When orthorhombic PdNa2Te2 in No. 36 (gap: own, wavelength: 589, thickness: 500) is calculated with r²SCAN with independent particles and r²SCAN's gap, the ε_∞ (IPA) is 10.12.